Computed values

With optPBE-vdW, we obtain for Au2SnBi (No. 8) (remark: doubtful: it includes the strain energy of another functional's geometry) a formation energy per atom of -0.1 eV per atom.